{"formula": "Mn2CdNAs", "sg": "Cmcm, No. 63", "xc": "PBEsol+DMFT", "long-time d-shell moment in the paramagnet (maximum over sites) [μB]": 1.899, "maximum short-time (τ = 0) d-shell moment [μB]": 2.679, "effective mass enhancement": 4.106}
{"formula": "CrCl3 (chromic chloride)", "sg": "R-3c, No. 167", "case": "on the lattice of MoCl3", "xc": "PBEsol+DMFT", "long-time d-shell moment in the paramagnet (maximum over sites) [μB]": 3.074, "maximum short-time (τ = 0) d-shell moment [μB]": 3.229}
{"formula": "FeN4", "sg": "P-1", "case": "-3% biaxial strain in the (001) plane, other dimensions held", "xc": "PBEsol+DMFT", "long-time d-shell moment in the paramagnet (maximum over sites) [μB]": 0.193, "maximum short-time (τ = 0) d-shell moment [μB]": 1.322, "effective mass enhancement": 1.352}
{"formula": "MgNbN2 (magnesium niobium nitride)", "sg": "R-3m, No. 166", "xc": "PBEsol+DMFT", "long-time d-shell moment in the paramagnet (maximum over sites) [μB]": 0.077, "maximum short-time (τ = 0) d-shell moment [μB]": 1.557, "effective mass enhancement": 1.093}
{"formula": "AgIn2NiBiSb", "sg": "C2", "case": "at 8 GPa", "xc": "PBEsol+DMFT", "long-time d-shell moment in the paramagnet (maximum over sites) [μB]": 0.032, "maximum short-time (τ = 0) d-shell moment [μB]": 0.948, "effective mass enhancement": 1.099}
{"formula": "RuIr4", "sg": "R-3m", "xc": "PBEsol+DMFT", "long-time d-shell moment in the paramagnet (maximum over sites) [μB]": 0.132, "maximum short-time (τ = 0) d-shell moment [μB]": 1.592, "effective mass enhancement": 1.047}
{"formula": "ZrNbFe2 intermetallic", "sg": "P4/mmm, No. 123", "xc": "PBEsol+DMFT", "long-time d-shell moment in the paramagnet (maximum over sites) [μB]": 0.711, "maximum short-time (τ = 0) d-shell moment [μB]": 1.854, "effective mass enhancement": 2.049}
{"formula": "VF2Cl2", "sg": "P2/c, No. 13", "case": "at 3 GPa", "xc": "PBEsol+DMFT", "long-time d-shell moment in the paramagnet (maximum over sites) [μB]": 1.037, "maximum short-time (τ = 0) d-shell moment [μB]": 1.583}
{"formula": "Mn2Fe2N", "sg": "P4/mmm", "xc": "PBEsol+DMFT", "long-time d-shell moment in the paramagnet (maximum over sites) [μB]": 3.082, "maximum short-time (τ = 0) d-shell moment [μB]": 3.368}
{"formula": "TiTe2 (titanium(IV) telluride)", "sg": "Fd-3m, No. 227", "xc": "PBEsol+DMFT", "long-time d-shell moment in the paramagnet (maximum over sites) [μB]": 0.109, "maximum short-time (τ = 0) d-shell moment [μB]": 1.516, "effective mass enhancement": 1.146}
{"formula": "PdNiBr6 (palladium nickel bromide)", "sg": "R-3, No. 148", "xc": "PBEsol+DMFT", "remark": "not the ground state", "long-time d-shell moment in the paramagnet (maximum over sites) [μB]": 1.723, "maximum short-time (τ = 0) d-shell moment [μB]": 1.827}
{"formula": "Zr2VAl3 intermetallic", "sg": "R-3m, No. 166", "case": "+1.2% uniaxial strain along [0001]", "xc": "PBEsol+DMFT", "long-time d-shell moment in the paramagnet (maximum over sites) [μB]": 0.966, "maximum short-time (τ = 0) d-shell moment [μB]": 2.157, "effective mass enhancement": 1.469}
{"formula": "rutile ruthenia", "xc": "PBEsol+DMFT", "long-time d-shell moment in the paramagnet (maximum over sites) [μB]": 0.671, "maximum short-time (τ = 0) d-shell moment [μB]": 1.667, "effective mass enhancement": 1.694}
{"formula": "MoSi2C3", "sg": "P3m1", "xc": "PBEsol+DMFT", "long-time d-shell moment in the paramagnet (maximum over sites) [μB]": 0.163, "maximum short-time (τ = 0) d-shell moment [μB]": 1.748, "effective mass enhancement": 1.132}
{"formula": "ZrTa2MoSi2", "sg": "Cm", "xc": "PBEsol+DMFT", "long-time d-shell moment in the paramagnet (maximum over sites) [μB]": 0.124, "maximum short-time (τ = 0) d-shell moment [μB]": 1.766, "effective mass enhancement": 1.038}
{"formula": "Ti6HfAl intermetallic", "sg": "P-6m2, No. 187", "case": "+1% biaxial strain in the (0001) plane", "xc": "PBEsol+DMFT", "long-time d-shell moment in the paramagnet (maximum over sites) [μB]": 0.186, "maximum short-time (τ = 0) d-shell moment [μB]": 1.673, "effective mass enhancement": 1.203}
{"formula": "SrNi2Si2 (strontium nickel silicide)", "sg": "I4/mmm, No. 139", "xc": "PBEsol+DMFT", "long-time d-shell moment in the paramagnet (maximum over sites) [μB]": 0.059, "maximum short-time (τ = 0) d-shell moment [μB]": 0.970, "effective mass enhancement": 1.152}
{"formula": "VP", "sg": "I41md", "xc": "PBEsol+DMFT", "long-time d-shell moment in the paramagnet (maximum over sites) [μB]": 0.082, "maximum short-time (τ = 0) d-shell moment [μB]": 1.833, "effective mass enhancement": 1.198}
{"formula": "Li2PdO2 (lithium palladium oxide)", "sg": "Immm, No. 71", "xc": "PBEsol+DMFT", "long-time d-shell moment in the paramagnet (maximum over sites) [μB]": 0.014, "maximum short-time (τ = 0) d-shell moment [μB]": 0.797}
{"formula": "MnIrGa intermetallic", "sg": "I4mm, No. 107", "xc": "PBEsol+DMFT", "remark": "not the ground state", "long-time d-shell moment in the paramagnet (maximum over sites) [μB]": 1.679, "maximum short-time (τ = 0) d-shell moment [μB]": 2.519, "effective mass enhancement": 3.257}
{"formula": "CoIrNi4Cu2 intermetallic", "sg": "I4/mmm, No. 139", "xc": "PBEsol+DMFT", "long-time d-shell moment in the paramagnet (maximum over sites) [μB]": 0.911, "maximum short-time (τ = 0) d-shell moment [μB]": 1.657, "effective mass enhancement": 1.847}
{"formula": "MnAlSi (manganese aluminum silicide)", "sg": "P4/nmm, No. 129", "xc": "PBEsol+DMFT", "long-time d-shell moment in the paramagnet (maximum over sites) [μB]": 1.754, "maximum short-time (τ = 0) d-shell moment [μB]": 2.449}
{"formula": "NbAu2 intermetallic", "sg": "P6/mmm, No. 191", "case": "at 12 GPa", "xc": "PBEsol+DMFT", "long-time d-shell moment in the paramagnet (maximum over sites) [μB]": 0.082, "maximum short-time (τ = 0) d-shell moment [μB]": 1.758, "effective mass enhancement": 1.103}
{"formula": "Ta2WVS8 (tantalum tungsten vanadium sulfide)", "sg": "Pmm2, No. 25", "xc": "PBEsol+DMFT", "long-time d-shell moment in the paramagnet (maximum over sites) [μB]": 0.853, "maximum short-time (τ = 0) d-shell moment [μB]": 1.939, "effective mass enhancement": 1.543}
{"formula": "WMoS4", "sg": "P-6m2", "xc": "PBEsol+DMFT", "long-time d-shell moment in the paramagnet (maximum over sites) [μB]": 0.059, "maximum short-time (τ = 0) d-shell moment [μB]": 1.725}
{"formula": "Ru2AlSi", "sg": "Fm-3m", "xc": "PBEsol+DMFT", "long-time d-shell moment in the paramagnet (maximum over sites) [μB]": 0.011, "maximum short-time (τ = 0) d-shell moment [μB]": 1.376, "effective mass enhancement": 1.117}
{"formula": "WPt2Ni intermetallic", "sg": "I4/mmm, No. 139", "xc": "PBEsol+DMFT", "long-time d-shell moment in the paramagnet (maximum over sites) [μB]": 0.059, "maximum short-time (τ = 0) d-shell moment [μB]": 1.025, "effective mass enhancement": 1.095}
{"formula": "La2Pd2PBiO2", "sg": "P4mm, No. 99", "xc": "PBEsol+DMFT", "long-time d-shell moment in the paramagnet (maximum over sites) [μB]": 0.010, "maximum short-time (τ = 0) d-shell moment [μB]": 0.688, "effective mass enhancement": 1.009}
{"formula": "SrRuZnH6 (strontium ruthenium zinc hydride)", "sg": "R3m, No. 160", "case": "on the lattice of SrRuCdH6", "xc": "PBEsol+DMFT", "long-time d-shell moment in the paramagnet (maximum over sites) [μB]": 0.051, "maximum short-time (τ = 0) d-shell moment [μB]": 1.229}
{"formula": "MnRu2Al intermetallic", "sg": "R-3m, No. 166", "xc": "PBEsol+DMFT", "long-time d-shell moment in the paramagnet (maximum over sites) [μB]": 2.712, "maximum short-time (τ = 0) d-shell moment [μB]": 3.070}
{"formula": "NbZrSiC", "sg": "P63mc, No. 186", "xc": "PBEsol+DMFT", "long-time d-shell moment in the paramagnet (maximum over sites) [μB]": 0.113, "maximum short-time (τ = 0) d-shell moment [μB]": 1.695, "effective mass enhancement": 1.052}
{"formula": "Hf2ZrVN4 (hafnium zirconium vanadium nitride)", "sg": "Pmm2, No. 25", "case": "on the lattice of Hf2ZrTaN4", "xc": "PBEsol+DMFT", "long-time d-shell moment in the paramagnet (maximum over sites) [μB]": 0.589, "maximum short-time (τ = 0) d-shell moment [μB]": 1.823, "effective mass enhancement": 1.404}